Calculated properties

Calculations on ZrFeRhGa (F-43m) with LDA yield a wavenumber of the lowest-lying optical phonon at the Brillouin zone centre (negative if imaginary) of 196.3 cm⁻¹.

With MACE-MPA-0 (machine-learned potential), we obtain for Cd4Zn2Se2Te3S (P1) (+2% biaxial strain in the (100) plane, other dimensions held) a wavenumber of the lowest-lying optical phonon at the Brillouin zone centre (negative if imaginary) of 38.80 cm⁻¹.

Calculations on ilmenite-type sodium niobium oxide (R-3) (-1% biaxial strain in the (0001) plane) with PBEsol yield a wavenumber of the lowest-lying optical phonon at the Brillouin zone centre (negative if imaginary) of 157.9 cm⁻¹, a direction-averaged optical dielectric constant of 3.999, a direction-averaged n(0) of 2.000 and a ne − no of -0.414.

Calculations on Mg2EuAs2 (P-3m1) (-1.5% biaxial strain in the (0001) plane, other dimensions held) with PBEsol yield a wavenumber of the lowest-lying optical phonon at the Brillouin zone centre (negative if imaginary) of 110.0 cm⁻¹.

With PBEsol, we obtain for AgAl2O3Cl (Cm) a wavenumber of the lowest-lying optical phonon at the Brillouin zone centre (negative if imaginary) of 24.28 cm⁻¹.

Calculations on chalcopyrite silver aluminium telluride with PET-MAD-S 1.6 (machine-learned potential) yield a wavenumber of the lowest-lying optical phonon at the Brillouin zone centre (negative if imaginary) of 35.90 cm⁻¹.

With LDA, we obtain for In2Ga2As3Sb (P3m1) a wavenumber of the lowest-lying optical phonon at the Brillouin zone centre (negative if imaginary) of 29.08 cm⁻¹.

With PBEsol, we obtain for Co3Si (Fm-3m) a wavenumber of the lowest-lying optical phonon at the Brillouin zone centre (negative if imaginary) of 237.4 cm⁻¹.

Calculations on akimotoite (magnesium metasilicate) (+4.5% shear strain between [11-20] and [0001]) with HSE06 yield a wavenumber of the lowest-lying optical phonon at the Brillouin zone centre (negative if imaginary) of 277.0 cm⁻¹.

Calculations on W2AuPd3 (Pmm2) (+2.4% uniaxial strain along [001]) with HSE06 yield a wavenumber of the lowest-lying optical phonon at the Brillouin zone centre (negative if imaginary) of 73.77 cm⁻¹.

Calculations on zirconium trisulphide (P2_1/m) (+3% uniaxial strain along [010]) with rVV10 yield a wavenumber of the lowest-lying optical phonon at the Brillouin zone centre (negative if imaginary) of 74.48 cm⁻¹.

With LDA, we obtain for IrGaGe (F-43m) a wavenumber of the lowest-lying optical phonon at the Brillouin zone centre (negative if imaginary) of 168.6 cm⁻¹.

Calculations on MgZn3Se2Te2 (P3m1) with HSE06 yield a wavenumber of the lowest-lying optical phonon at the Brillouin zone centre (negative if imaginary) of 32.12 cm⁻¹.

Calculations on Ba3Lu2O7 (I4/mmm) with PET-MAD-S 1.6 (machine-learned potential) yield a wavenumber of the lowest-lying optical phonon at the Brillouin zone centre (negative if imaginary) of 57.37 cm⁻¹.

With r2SCAN, we obtain for B1 calcia (-2% biaxial strain in the (110) plane) a wavenumber of the lowest-lying optical phonon at the Brillouin zone centre (negative if imaginary) of 293.8 cm⁻¹.

Calculations on barium indium oxide (P4/mmm) with LDA yield a wavenumber of the lowest-lying optical phonon at the Brillouin zone centre (negative if imaginary) of 52.58 cm⁻¹.

Calculations on L12 Ni3Ge (Pm-3m) with PET-OMat-S (machine-learned potential) yield a wavenumber of the lowest-lying optical phonon at the Brillouin zone centre (negative if imaginary) of 165.2 cm⁻¹.

With r2SCAN, we obtain for Ga4GeO4 (I-4) a wavenumber of the lowest-lying optical phonon at the Brillouin zone centre (negative if imaginary) of 116.8 cm⁻¹, a direction-averaged optical dielectric constant of 5.574 and a direction-averaged n(0) of 2.361.

Calculations on lanthanum(III) oxide (R-3c) with r2SCAN yield a wavenumber of the lowest-lying optical phonon at the Brillouin zone centre (negative if imaginary) of 111.2 cm⁻¹, a mean κ_lat (T = 300 K) of 5.419 W/(m K), a κ_lat ⊥ c at 300 K of 5.793 W/(m K), a c-axis lattice thermal conductivity at 300 K of 4.669 W/(m K) and a lattice thermal conductivity (κxx + κyy + κzz)/3 at 300 K with one isotope per element of 5.419 W/(m K).

With r2SCAN, we obtain for LaMn2Ga2 (I4/mmm) (remark: not the ground state) a wavenumber of the lowest-lying optical phonon at the Brillouin zone centre (negative if imaginary) of 108.6 cm⁻¹.

With PBEsol, we obtain for LiNbPtZn (F-43m) a wavenumber of the lowest-lying optical phonon at the Brillouin zone centre (negative if imaginary) of 178.2 cm⁻¹, a mean κ_lat (T = 300 K) of 15.39 W/(m K) and a lattice thermal conductivity (κxx + κyy + κzz)/3 at 300 K with one isotope per element of 16.06 W/(m K).

Calculations on ReRhCoSi (F-43m) (on the lattice of MnRhCoSi) with HSE06 yield a wavenumber of the lowest-lying optical phonon at the Brillouin zone centre (negative if imaginary) of 224.4 cm⁻¹.

With PET-MAD-S 1.6+D3(BJ) (machine-learned potential), we obtain for hafnium(IV) selenide (Pnma) a wavenumber of the lowest-lying optical phonon at the Brillouin zone centre (negative if imaginary) of 24.17 cm⁻¹.

Calculations on Au4Zn3 (I4/mmm) with PET-OMat-S (machine-learned potential) yield a wavenumber of the lowest-lying optical phonon at the Brillouin zone centre (negative if imaginary) of 31.67 cm⁻¹.